r2SCAN shifted to the HSE06 gap predicts that Rb2Li2PuO4 (space group C2/m) has a refractive index in the long-wavelength limit of 1.80, an electronic contribution to the dielectric constant of 3.26, a refractive index n (λ = 589 nm) of 1.83, a birefringence in the long-wavelength limit of 0.089, a birefringence (λ = 589 nm) of 0.100 and an Abbe number of 39.
r2SCAN+rVV10 shifted to the HSE06 gap predicts that Ag2In2Te3Se (space group C2) has a refractive index in the long-wavelength limit of 2.96, an electronic contribution to the dielectric constant of 8.76, a refractive index n (λ = 589 nm) of 3.42, a birefringence in the long-wavelength limit of 0.025, a birefringence (λ = 589 nm) of 0.091 and an E_onset (direct absorption, α = 1/μm) of 1.06 eV.
r2SCAN+U+rVV10 shifted to the HSE06 gap gives CsAgMoCl6 (space group P312) a refractive index in the long-wavelength limit of 1.93, an electronic contribution to the dielectric constant of 3.73, a refractive index n (λ = 589 nm) of 1.87, a birefringence in the long-wavelength limit of 0.244, a birefringence (λ = 589 nm) of 0.076 and an E_onset (direct absorption, α = 1/μm) of 1.30 eV.
r2SCAN+rVV10 shifted to the HSE06 gap gives Ga2Se5 (space group I4/m) a refractive index in the long-wavelength limit of 3.17, an electronic contribution to the dielectric constant of 10.0, a refractive index n (λ = 589 nm) of 3.76, a birefringence in the long-wavelength limit of 0.701, a birefringence (λ = 589 nm) of 1.219 and an E_onset (direct absorption, α = 1/μm) of 2.36 eV.
r2SCAN shifted to the HSE06 gap gives hexatitanic acid (space group C2/m) a refractive index in the long-wavelength limit of 2.08, an electronic contribution to the dielectric constant of 4.32, a refractive index n (λ = 589 nm) of 2.15, a birefringence in the long-wavelength limit of 0.091, a birefringence (λ = 589 nm) of 0.096 and an Abbe number of 22.
r2SCAN+rVV10 shifted to the HSE06 gap gives Rb3La2PmSe6 (space group C2/m) a refractive index in the long-wavelength limit of 2.24, an electronic contribution to the dielectric constant of 5.02, a refractive index n (λ = 589 nm) of 2.39, a birefringence in the long-wavelength limit of 0.118, a birefringence (λ = 589 nm) of 0.160 and an Abbe number of 11.
r2SCAN+rVV10 shifted to the HSE06 gap gives RaAg2SnSe4 (space group I222) a refractive index in the long-wavelength limit of 2.60, an electronic contribution to the dielectric constant of 6.75, a refractive index n (λ = 589 nm) of 2.90, a birefringence in the long-wavelength limit of 0.180, a birefringence (λ = 589 nm) of 0.266 and an E_onset (direct absorption, α = 1/μm) of 2.26 eV.
r2SCAN+U+rVV10 shifted to the HSE06 gap predicts that K2VI4Br2 (space group C2/m) has a refractive index in the long-wavelength limit of 2.48, an electronic contribution to the dielectric constant of 6.15, a refractive index n (λ = 589 nm) of 1.71, a birefringence in the long-wavelength limit of 0.328, a birefringence (λ = 589 nm) of 0.389 and an E_onset (direct absorption, α = 1/μm) of 1.33 eV.